First-principles data

Compound, Space group, System, Theory, Result, measured
LiN₃Na₂O₆, "Imm2, no. 44", -, DFT (PBEsol), lattice parameter along the a axis 5.275 Å; cell parameter along the b axis 10.34 Å; unit-cell parameter c 5.412 Å; theoretical density 2.148 g cm⁻³; average nearest-neighbor distance 1.539 Å; shortest interatomic distance d_min 1.260 Å, -
ordered Sc₀.₅Al₀.₅N, "R3̄m, no. 166", -, DFT (PBEsol), lattice parameter along the a axis 3.033 Å; unit-cell parameter c 14.70 Å; theoretical density 4.252 g cm⁻³; average nearest-neighbor distance 2.111 Å; shortest interatomic distance d_min 2.084 Å, -
alpha-cristobalite germanium dioxide, -, "Si substituting for Ge (Si(Ge)), 1 in 8", DFT (PBEsol), "lattice parameter along the a axis 4.978 Å; unit-cell parameter c 7.116 Å; ⟨dNN⟩ (dopant site, 4-fold coordination) 1.630 Å; relative variation of the volume per atom -0.344 %", -
cesium niobium aluminum carbide Cs₃NbAl₂C₃, "P6̄2m, no. 189", -, DFT (PBE), lattice parameter along the a axis 6.182 Å; unit-cell parameter c 6.235 Å; theoretical density 4.680 g cm⁻³; average nearest-neighbor distance 2.557 Å; shortest interatomic distance d_min 2.045 Å, -
wurtzite zinc selenide, "P6₃mc, no. 186", -, r2SCAN meta-GGA, lattice parameter along the a axis 3.999 Å; unit-cell parameter c 6.571 Å; theoretical density 5.267 g cm⁻³; average nearest-neighbor distance 2.453 Å; shortest interatomic distance d_min 2.453 Å, "a = 3.98, c = 6.53 Å (wurtzite), density = 5.26 g/cm³ (wurtzite, 300 K)"
hafnium tungsten nitride HfWN₂, "P6̄m2, no. 187", "vanadium substituting for Hf, 1 in 9", DFT (PBE), "lattice parameter along the a axis 2.938 Å; unit-cell parameter c 5.848 Å; ⟨dNN⟩ (dopant site, 6-fold coordination) 2.293 Å; relative variation of the volume per atom -1.523 %", -
titanium zinc silicide Ti₂ZnSi, "Pmmm, no. 47", -, DFT (PBEsol), lattice parameter along the a axis 2.746 Å; cell parameter along the b axis 3.840 Å; unit-cell parameter c 5.457 Å; theoretical density 5.458 g cm⁻³; average nearest-neighbor distance 2.706 Å; shortest interatomic distance d_min 2.690 Å, -
ZrTiSi2, Pmn21, "Ge substituting for Si (next to 2 Si, 4 Ti and 3 Zr), 12.5% Ge", DFT (PBEsol), "lattice parameter along the a axis 3.717 Å; cell parameter along the b axis 6.710 Å; unit-cell parameter c 5.151 Å; ⟨dNN⟩ (dopant site, 9-fold coordination) 2.668 Å; relative variation of the volume per atom 0.826 %", -
ordered CdS₀.₅Se₀.₅, "P4̄m2, no. 115", "I substituting for S (I(S)), 1 in 8", r2SCAN meta-GGA, "lattice parameter along the a axis 4.302 Å; unit-cell parameter c 6.064 Å; ⟨dNN⟩ (dopant site, 4-fold coordination) 3.036 Å; relative variation of the volume per atom 3.680 %", -
iron diantimonide (FeSb₂), "I4/mcm, no. 140", -, DFT (PBEsol), lattice parameter along the a axis 6.280 Å; unit-cell parameter c 5.664 Å, -
NaBi, P4/mmm, -, DFT (PBEsol), lattice parameter along the a axis 3.384 Å; unit-cell parameter c 4.847 Å, "a = 4.9 Å (L1_0, face-centred tetragonal cell)"
manganese(II) bromide (MnBr₂), -, atomically thin sheet, DFT (PBE), lattice parameter along the a axis 3.886 Å; thickness between the outermost atoms 3.018 Å, -
ordered Rb₀.₅Na₀.₅H, "P4/mmm, no. 123", "Sr substituting for Rb (Sr(Rb)), 1 in 8", r2SCAN meta-GGA, "lattice parameter along the a axis 3.889 Å; unit-cell parameter c 5.502 Å; ⟨dNN⟩ (dopant site, 6-fold coordination) 2.506 Å; relative variation of the volume per atom -3.026 %", -
hafnium zirconium tin sulfide HfZr₂SnS₈, "Cm, no. 8", -, r2SCAN+D3(BJ), lattice parameter along the a axis 13.33 Å; cell parameter along the b axis 3.650 Å; unit-cell parameter c 12.71 Å; theoretical density 4.476 g cm⁻³; average nearest-neighbor distance 2.542 Å; β (conventional cell) 118.0 degrees, -
RuIr, P-6m2, -, DFT (PBEsol), lattice parameter along the a axis 2.707 Å; unit-cell parameter c 4.319 Å; theoretical density 17.77 g cm⁻³; average nearest-neighbor distance 2.666 Å; shortest interatomic distance d_min 2.666 Å, -
cobalt nickel silicide Co₃NiSi₈, "Pm3̄m, no. 221", -, DFT (PBEsol), lattice parameter along the a axis 5.322 Å, -